Simulation summary

* TaSb3O8 (space group Pc, no. 7): r²SCAN elastic constant (C11) 155 GPa, elastic constant (C12) 57.7 GPa, elastic constant (C13) 41.8 GPa, elastic constant (C22) 208 GPa, elastic constant (C23) 23.1 GPa, elastic constant (C33) 216 GPa
* Na2BaSi2O6 (space group P21, no. 4): r²SCAN elastic constant (C44) 44.3 GPa, elastic constant (C55) 18.9 GPa, elastic constant (C66) 32.2 GPa, elastic constant (C15) -1.1 GPa, elastic constant (C25) -9.0 GPa, elastic constant (C35) -0.9 GPa
* CdZn2Se3 (space group Cc, no. 9): r²SCAN+rVV10 and r²SCAN elastic constant (C46) -9.0 GPa
* Cd5(BO3)3Cl (space group Cm, no. 8): r²SCAN elastic constant (C44) 22.7 GPa, elastic constant (C55) 31.2 GPa, elastic constant (C66) 42.1 GPa, elastic constant (C15) 15.5 GPa, elastic constant (C25) 8.9 GPa, elastic constant (C35) 5.8 GPa
* ordered Sc0.125Al0.875N (space group Cm, no. 8): r²SCAN elastic constant (C11) 312 GPa, elastic constant (C12) 123 GPa, elastic constant (C13) 121 GPa, elastic constant (C22) 358 GPa, elastic constant (C23) 139 GPa, elastic constant (C33) 364 GPa
* CeB4O6(OH)2Cl (space group Cc, no. 9): r²SCAN+U and HSE06 elastic constant (C46) -1.8 GPa
* Cu(C4H4N2)(SCN) (space group P21, no. 4): r²SCAN+rVV10 and r²SCAN elastic constant (C44) 10.3 GPa, elastic constant (C55) 7.5 GPa, elastic constant (C66) 5.5 GPa, elastic constant (C15) -1.5 GPa, elastic constant (C25) 0.8 GPa, elastic constant (C35) -8.1 GPa
* Ba4Bi2O (space group I4mm): r²SCAN+rVV10 and r²SCAN elastic constant (C11) 66.7 GPa, elastic constant (C12) 22.3 GPa, elastic constant (C13) 20.2 GPa, elastic constant (C33) 51.8 GPa, elastic constant (C44) 17.3 GPa, elastic constant (C66) 26.9 GPa
* CaIn2ZrO6 (space group R3, no. 146): r²SCAN elastic constant (C11) 267 GPa, elastic constant (C12) 144 GPa, elastic constant (C13) 104 GPa, elastic constant (C33) 203 GPa, elastic constant (C44) 59.9 GPa, elastic constant (C14) 7.4 GPa
* ZnBeSe2 (space group Cm, no. 8): r²SCAN elastic constant (C46) 9.8 GPa
* Y2MgSnO6 (space group R3): r²SCAN elastic constant (C11) 274 GPa, elastic constant (C12) 132 GPa, elastic constant (C13) 73.1 GPa, elastic constant (C33) 158 GPa, elastic constant (C44) 70.5 GPa, elastic constant (C14) 6.4 GPa
* BaCuFeF7 (space group Cc): r²SCAN+U and HSE06 elastic constant (C46) 2.5 GPa
* K2LiBO3 (space group C2): r²SCAN elastic constant (C11) 89.1 GPa, elastic constant (C12) 44.4 GPa, elastic constant (C13) 36.9 GPa, elastic constant (C22) 72.2 GPa, elastic constant (C23) 32.7 GPa, elastic constant (C33) 69.0 GPa
* Zn4SiS6 (space group Cc, no. 9): r²SCAN elastic constant (C46) -2.9 GPa
* Sr2YCu2AlO7 (space group Ima2): r²SCAN and HSE06 elastic constant (C11) 173 GPa, elastic constant (C12) 74.8 GPa, elastic constant (C13) 71.2 GPa, elastic constant (C22) 252 GPa, elastic constant (C23) 90.2 GPa, elastic constant (C33) 277 GPa
* Rb3SmP2S8 (space group P21): r²SCAN+rVV10 and r²SCAN elastic constant (C11) 31.4 GPa, elastic constant (C12) 10.1 GPa, elastic constant (C13) 22.1 GPa, elastic constant (C22) 55.3 GPa, elastic constant (C23) 8.0 GPa, elastic constant (C33) 32.4 GPa
* SrAl4S7 (space group Pmn21, no. 31): r²SCAN elastic constant (C11) 47.7 GPa, elastic constant (C12) 13.9 GPa, elastic constant (C13) 6.3 GPa, elastic constant (C22) 61.9 GPa, elastic constant (C23) 1.3 GPa, elastic constant (C33) 38.3 GPa
* Li2ZnGe (space group F-43m, no. 216): r²SCAN elastic constant (C11) 95.1 GPa, elastic constant (C12) 37.1 GPa, elastic constant (C44) 69.1 GPa
* ordered BeSn0.5Si0.5As2 (space group I-4, no. 82): r²SCAN elastic constant (C11) 128 GPa, elastic constant (C12) 49.4 GPa, elastic constant (C13) 48.3 GPa, elastic constant (C33) 127 GPa, elastic constant (C44) 64.7 GPa, elastic constant (C66) 66.3 GPa
* 15R-ZnS: r²SCAN elastic constant (C11) 129 GPa, elastic constant (C12) 59.1 GPa, elastic constant (C13) 45.2 GPa, elastic constant (C33) 151 GPa, elastic constant (C44) 29.8 GPa, elastic constant (C14) 2.5 GPa
* Zn3CoFe8O16 (space group P-4m2, no. 115): r²SCAN+U and HSE06 elastic constant (C11) 297 GPa, elastic constant (C12) 106 GPa, elastic constant (C13) 150 GPa, elastic constant (C33) 255 GPa, elastic constant (C44) 94.5 GPa, elastic constant (C66) 51.5 GPa
* CaSc2TiO6 (space group R3, no. 146): r²SCAN elastic constant (C15) 14.3 GPa
* CuMgInTe3 (space group Cm, no. 8): r²SCAN+rVV10 and r²SCAN elastic constant (C46) -4.5 GPa
* Bi2O2(TeO3) (space group Aem2, no. 39): r²SCAN+rVV10 and r²SCAN elastic constant (C44) 39.8 GPa, elastic constant (C55) 26.0 GPa, elastic constant (C66) 30.5 GPa